Q: What does HSE06 hybrid DFT give for substitutional P on the S site (PS) (site 3 of 7) in monoclinic Cd$_4$HgZn$_2$S$_7$ [Cm] (on 1 of 21 sublattice sites)?
A: The calculated largest E$_g$ near the Fermi energy is 1.832 eV and the calculated HOMO-LUMO energy gap ΔE$_{HL}$ is 0.000 eV.

Q: What does GGA-PBEsol give for substitutional Zn on the Ga site (ZnGa) (site 3 of 3) in monoclinic LaGa$_3$ [C2/m] (on 1 of 24 sublattice sites)?
A: The energy of substitution is 0.07 eV.

Task: estimate the GGA-PBEsol result for tetragonal UPtGa$_5$ [P4/mmm] (remark: not the ground state).
Answer: D(E) averaged from about 0.4 eV below to about 0.4 eV above E$_F$ 0.972 states/eV per atom

Q: What does MACE-MPA-0 (machine-learned potential) give for orthorhombic YPtAl [Pnma]?
A: The V/N is 19.9 Å³ per atom.